r²SCAN+D3(BJ)-ATM predicts that Cs2CaCd2Se4 (space group C2/m, No. 12) has a V/N of 32 Å³ per atom.